Computed values

r²SCAN on HSE06 geometries run on h-BN, Si_B-Mg_B associate, at the measured lattice, charge +1, spin 1/2, about C1 symmetry, nucleus: B with 3 N at 1.43 to 1.44 Å, 1.43 Å from the atom with the most spin finished: nuclear quadrupole coupling constant of ¹¹B = 3.76 MHz, N↑ − N↓ in the atom's Voronoi cell = -0.003 electrons